Calculated properties

[HISS] 4H-SiC (P63mc), N on C's site next to a vacancy of Si, on the hexagonal site of C and the quasi-cubic site of Si, net spin 1 μB at charge -2 and 0 μB at charge -3 (remark: such values missed their lab check): vertical emission energy if radiative (electron capture at charge -2) = 0.13 eV, vertical photoionization energy (electron release from charge -3) = 1.07 eV, vertical emission energy if radiative (hole capture at charge -3) = 2.61 eV, vertical photoionization energy (hole release from charge -2) = 3.55 eV